a shorted capacitor of polar (Pca21) Hf0.5Zr0.5O2 (001) between Ti-ended TiN(111) electrodes, 8 cation planes thick, ordered alloy, rock-salt TiN strained to fit the film, abrupt single-domain model, polarization counted from cubic fluorite, with Ti in place of all the outermost cations at its top interface by LDA on r2SCAN+rVV10 geometries (remark: not checked against measurements; sensitive to spin; electrons in the film probably pin an interface's barrier; such voltages were far off in lab checks, mostly with the wrong sign) → built-in potential at zero displacement field (top minus bottom electron barrier) 0.37 V
MFM capacitor at V = 0 (film: Pca21 Hf$_{0.5}$Zr$_{0.5}$O$_{2}$ (001), both electrodes: W (110)), 8 cation planes thick, ordered alloy, bcc W strained to fit the film, abrupt single-domain model, polarization counted from cubic fluorite, with 1 O added for each outermost cation at its top interface by r2SCAN+rVV10 (remark: not checked against measurements; such voltages were far off in lab checks, mostly with the wrong sign) → built-in potential at zero displacement field (top minus bottom electron barrier) -0.03 V
MFM capacitor at V = 0 (film: Pca21 HfO$_{2}$ (111), both electrodes: Ru (0001)), 6 cation planes thick, hcp Ru strained to fit the film, abrupt single-domain model, polarization counted from cubic fluorite, with 1/2 O removed for each outermost cation at its top interface by RPBE on r2SCAN+rVV10 geometries (remark: not checked against measurements; such voltages were far off in lab checks, mostly with the wrong sign) → built-in potential at zero displacement field (top minus bottom electron barrier) -0.24 V
w-Al$_{0.67}$Sc$_{0.33}$N(0001) capacitor (Pt(111) electrodes, shorted, V = 0), 8 cation planes thick, ordered alloy with zigzag chains of the rarer cation, fcc Pt strained to fit the film, abrupt single-domain model, with Ta in place of the metal of the electrode's first plane at its top interface by r2SCAN+rVV10 (remark: not checked against measurements; an electrode reconstructed; such voltages were far off in lab checks, mostly with the wrong sign) → built-in potential at zero displacement field (top minus bottom electron barrier) -0.72 V
Pca2_1 Hf$_{0.5}$Zr$_{0.5}$O$_{2}$(111) ferroelectric capacitor with Rh(111) electrodes under short-circuit boundary conditions, 6 cation planes thick, ordered alloy, fcc Rh strained to fit the film, abrupt single-domain model, polarization counted from cubic fluorite, with 1/2 H added for each outermost cation at its top interface by PBEsol on r2SCAN+rVV10 geometries (remark: not checked against measurements; such voltages were far off in lab checks, mostly with the wrong sign) → built-in potential at zero displacement field (top minus bottom electron barrier) 0.03 V
a shorted capacitor of tetragonal (P4mm) PbTiO3 (001) between Ru-ended RuAl(001) electrodes, 16 cation planes thick, ending in TiO2 below and PbO above, CsCl-type RuAl strained to fit the film, abrupt single-domain model by RPBE on r2SCAN+rVV10 geometries (remark: not checked against measurements; the electrode is strained by up to 8.0%; carriers spilled into the film in r2SCAN+rVV10, so barriers and fields reflect a pinned band edge, not the interface; such voltages were far off in lab checks, mostly with the wrong sign) → built-in potential at zero displacement field (top minus bottom electron barrier) 0.16 V
a shorted capacitor of polar (Pca21) ZrO2 (001) between Mo(110) electrodes, 8 cation planes thick, bcc Mo strained to fit the film, abrupt single-domain model, polarization counted from cubic fluorite, with 1/2 O removed and 1/2 F added for each outermost cation at its top interface by PBEsol on r2SCAN+rVV10 geometries (remark: not checked against measurements; such voltages were far off in lab checks, mostly with the wrong sign) → built-in potential at zero displacement field (top minus bottom electron barrier) 0.05 V
a shorted capacitor of polar (Pca21) Hf0.5Zr0.5O2 (001) between O-ended RuO2(100) electrodes, 8 cation planes thick, ordered alloy, rutile RuO2 strained to fit the film, abrupt single-domain model, polarization counted from cubic fluorite, with 1/2 O removed and 1/2 F added for each outermost cation at its top interface by r2SCAN+rVV10 (remark: not checked against measurements; an electrode reconstructed; sensitive to spin; such voltages were far off in lab checks, mostly with the wrong sign) → built-in potential at zero displacement field (top minus bottom electron barrier) -0.18 V
short-circuited TiN(111)/Al$_{0.67}$Sc$_{0.33}$N(0001)/TiN(111) capacitor with a wurtzite film and Ti-terminated electrodes, 8 cation planes thick, ordered alloy with zigzag chains of the rarer cation, rock-salt TiN strained to fit the film, single domain, with Si in place of all the outermost cations at its top interface by r2SCAN+rVV10 (remark: not checked against measurements; the electrode is strained by up to 5.6%; an interface reacted; carriers spilled into the film in r2SCAN+rVV10, so barriers and fields reflect a pinned band edge, not the interface; such voltages were far off in lab checks, mostly with the wrong sign) → built-in potential at zero displacement field (top minus bottom electron barrier) -0.48 V
MFM capacitor at V = 0 (film: Pca21 Hf$_{0.5}$Zr$_{0.5}$O$_{2}$ (001), both electrodes: Mo (110)), 8 cation planes thick, ordered alloy, bcc Mo strained to fit the film, abrupt single-domain model, polarization counted from cubic fluorite, with Nb in place of all the outermost cations and 1/2 O added for each outermost cation at its top interface by LDA on r2SCAN+rVV10 geometries (remark: not checked against measurements; such voltages were far off in lab checks, mostly with the wrong sign) → built-in potential at zero displacement field (top minus bottom electron barrier) 0.39 V
(001)-oriented ferroelectric PbZr$_{0.5}$Ti$_{0.5}$O$_{3}$ film (P4mm) sandwiched between short-circuited TiC(001) electrodes, 16 cation planes thick, ending in (Zr,Ti)O2 below and PbO above, ordered alloy, rock-salt TiC strained to fit the film, abrupt single-domain model by PBEsol on r2SCAN+rVV10 geometries (remark: not checked against measurements; the electrode is strained by up to 7.7%; carriers spilled into the film in r2SCAN+rVV10, so barriers and fields reflect a pinned band edge, not the interface; such voltages were far off in lab checks, mostly with the wrong sign) → built-in potential at zero displacement field (top minus bottom electron barrier) 0.27 V
MFM capacitor at V = 0 (film: Pca21 Hf$_{0.5}$Zr$_{0.5}$O$_{2}$ (111), both electrodes: Ru (0001)), 6 cation planes thick, ordered alloy, hcp Ru strained to fit the film, abrupt single-domain model, polarization counted from cubic fluorite, with Ge in place of all the outermost cations at its top interface by LDA on r2SCAN+rVV10 geometries (remark: not checked against measurements; such voltages were far off in lab checks, mostly with the wrong sign) → built-in potential at zero displacement field (top minus bottom electron barrier) 0.42 V
MFM capacitor at V = 0 (film: Pca21 ZrO$_{2}$ (111), both electrodes: Ru (0001)), 6 cation planes thick, hcp Ru strained to fit the film, abrupt single-domain model, polarization counted from cubic fluorite, with 1/2 H added for each outermost cation at its top interface by LDA on r2SCAN+rVV10 geometries (remark: not checked against measurements; such voltages were far off in lab checks, mostly with the wrong sign) → built-in potential at zero displacement field (top minus bottom electron barrier) -0.03 V
Pca2_1 Hf$_{0.5}$Zr$_{0.5}$O$_{2}$(111) ferroelectric capacitor with Ir(111) electrodes under short-circuit boundary conditions, 6 cation planes thick, ordered alloy, fcc Ir strained to fit the film, abrupt single-domain model, polarization counted from cubic fluorite, with 1/2 O removed and 1/2 N added for each outermost cation at its top interface by PBEsol on r2SCAN+rVV10 geometries (remark: not checked against measurements; such voltages were far off in lab checks, mostly with the wrong sign) → built-in potential at zero displacement field (top minus bottom electron barrier) -0.29 V